[DFT-r2SCAN] monoclinic HfO2, substitutional silicon on the hafnium site adjacent to a hydrogen interstitial, q = +1 (remark: such values missed their lab check, which had only other elements; the frozen core may make Hf's shifts 10 to 20% too large): initial-state Hf 4f core-level binding energy shift relative to the pristine crystal for an atom 3.3 Å from the defect center = 0.34 eV, initial-state ΔE_B(Hf 4f), defective minus perfect crystal, for a single atom 3.4 Å from the defect centre (lower signed value of 2 site types there) = 0.05 eV, Hf 4f BE(defective) − BE(pristine), initial state only, single atom, higher-valued of 2 kinds of site at 3.4 Å from the defect centre = 0.63 eV, initial-state Hf 4f core-level binding energy shift relative to the pristine crystal for an atom 3.5 Å from the defect center = 0.08 eV, initial-state Hf 4f core-level binding energy shift relative to the pristine crystal for an atom 3.7 Å from the defect center = 0.13 eV, initial-state Hf 4f core-level binding energy shift relative to the pristine crystal for an atom 4.0 Å from the defect center = 0.26 eV